Calculated properties

Task: estimate the r2SCAN+D4 result for Cd2Zn3S2Se3 (Imm2, No. 44) (+1.5% (001) biaxial strain).
Answer: E(ε) − E(0) 2.093 meV per atom and ⟨σ∥⟩ (tension positive) 0.943 GPa

Q: What does PET-OMat-S (machine-learned potential) give for K2MnCl4Br2 (I4/mmm, No. 139) (remark: without LO-TO splitting)?
A: The highest optical phonon frequency at Γ is 332 cm⁻¹.

Task: estimate the SevenNet-0 (machine-learned potential) result for LuInTa2O8 (Cm, No. 8).
Answer: bulk elastic modulus 151 GPa

Q: What does SevenNet-l3i5 (machine-learned potential) give for Ag3O2 (R-3m, No. 166)?
A: The frequency of the highest optical mode at Γ in the computed cell is 495.2 cm⁻¹.